DFT results

Crystal & Space group & Method & Formation energy [eV/atom] \\
\hline
magnesium tin nitride & Pna21 & DFT (r2SCAN) & -0.50 \\